DFT results

HSE06 ΔSCF on r²SCAN+rVV10 geometries run on bare amorphous InGaZnO4 substrate, surface Zn atom (bonded to H and 3 O; 0.9 Å below the adsorbate-free surface's top heavy atom) beside intact adsorbed SiHCl3, coverage = 0.86/nm2 (remark: its lab check passed, but had no case like this; one small patch, and a learned potential made the glass; partly dissociated, with a bond stretched by over 18%; at best metastable, as a reacted form is lower) finished: Zn 2p3/2 relative binding energy (substrate line set to zero) = 1.31 eV
PBEsol ΔSCF on r²SCAN+rVV10 geometries run on hydroxylated wurtzite ZnO(0001), with 5.6 bridging OH per nm², surface Zn atom (bonded to 4 O; 1.3 Å below the adsorbate-free surface's top heavy atom; one of 2 alike) beside intact adsorbed MeOH, coverage 0.92 per nm² (remark: the slab has an unscreened polarization field; the slab's own field lowers the top's lines by roughly 0.2 eV against the substrate's; a bond of the surface opens) finished: Zn 2p3/2 relative binding energy (substrate line set to zero) = 0.24 eV